Simulation summary

solid Mn(C14H23)2 (C14H23 has SMILES CC(C)c1cc(C(C)C)c(C(C)C)[cH-]1) (molecular crystal, space group P-1, 1 formula unit per primitive cell) was studied in r²SCAN-D4//rev-vdW-DF2 (remark: the same calculation in rev-vdW-DF2 missed its lab check on differences between like compounds; melting and decomposition are ignored; this method overstates metal-organics' vapor pressures, on average over tenfold), where its log10 of the vapor pressure in Pa (25 °C) equals -3.5, its log10 of the vapor pressure in Pa (150 °C) equals 2.9, its log10 of the vapor pressure in Pa (200 °C) equals 4.4, its log10 of the vapor pressure in Pa (250 °C) equals 5.7 and its sublimation temperature at a vapor pressure of 1 Torr equals 404 K. solid Hf2(C6H15NSi)2(NMe2)4 (C6H15NSi has SMILES CC[Si]([N-2])(CC)CC) (molecular crystal, space group P21/c, 2 formula units per primitive cell, hypothetical packing copied from the Ti analogue) was studied in rev-vdW-DF2 (remark: this method missed its lab check on differences between like compounds; melting and decomposition are ignored; this method overstates metal-organics' vapor pressures, on average over tenfold; this functional's sublimation energies depend on the pseudopotentials), where its log10 of the vapor pressure in Pa (25 °C) equals -6.5, its log10 of the vapor pressure in Pa (125 °C) equals 0.2, its log10 of the vapor pressure in Pa (175 °C) equals 2.4, its log10 of the vapor pressure in Pa (225 °C) equals 4.2 and its sublimation temperature at a vapor pressure of 1 Torr equals 441 K. solid Co(C6H12N3S2)3 (C6H12N3S2 has SMILES CN(C)C(=S)N=C([S-])N(C)C) (molecular crystal, space group Pca21, 4 formula units per primitive cell) was studied in rev-vdW-DF2 (remark: this method missed its lab check on differences between like compounds; melting and decomposition are ignored; this method overstates metal-organics' vapor pressures, on average over tenfold; a very soft mode may overstate the entropy and pressure; this functional's sublimation energies depend on the pseudopotentials), where its log10 of the vapor pressure in Pa (300 °C) equals 0.2. Within r²SCAN-D4//rev-vdW-DF2, solid Sr(C9H10BN6)2 (C9H10BN6 has SMILES c1cnn([BH-](n2cccn2)n2cccn2)c1) (molecular crystal, space group P21/c, 4 formula units per primitive cell) (remark: the same calculation in rev-vdW-DF2 missed its lab check on differences between like compounds; melting and decomposition are ignored; this method overstates metal-organics' vapor pressures, on average over tenfold) is found to have a log10 of the vapor pressure in Pa (25 °C) of -7.2, a log10 of the vapor pressure in Pa (150 °C) of 0.5, a log10 of the vapor pressure in Pa (200 °C) of 2.5, a log10 of the vapor pressure in Pa (250 °C) of 4.0 and a sublimation temperature at a vapor pressure of 1 Torr of 463 K.